{"formula": "reaction HI* → H* + I* on Ru(0001) precovered with 2.9 tmm per nm²", "case": "1.02 nm² cell, tmm: trimethylenemethane", "xc": "RPBE//rev-vdW-DF2", "remark": "any barrier to entering the layer is left out", "transition-state level on the energy profile, with the gas-phase reactant as zero [eV]": 1.23}
{"formula": "β-Si3N4", "case": "C–Ge complex (C_Si–Ge_Si), spin state with total moment 0 μB for defect charge -2 and 1 μB for defect charge -3, metastable form of the defect at charge -2", "xc": "r²SCAN", "remark": "one charge is never the lowest (negative U); one vibration describes it poorly; such barriers missed their lab check, and real ones can be far lower", "classical thermal barrier for electron capture from the 1D configuration-coordinate model, starting charge state -2 [eV]": 0.81}